DFT results

α-gallia in R-3c, No. 167 by r2SCAN → ΔEf -2.1 eV per atom; vs experiment: Ga2O3 (C2/m): formation enthalpy -1080 kJ/mol (298 K)
ordered Sc0.5Al0.5N in Pmmn, No. 59 by WC (remark: doubtful: it includes the strain energy of another functional's geometry) → ΔEf -1.6 eV per atom
ordered Ba0.5Sr0.5NiO3 in Fm-3m, No. 225 by PBEsol (remark: doubtful) → ΔEf -1.6 eV per atom
Rb4BeAs2 in R-3m, No. 166 by r2SCAN → ΔEf -0.5 eV per atom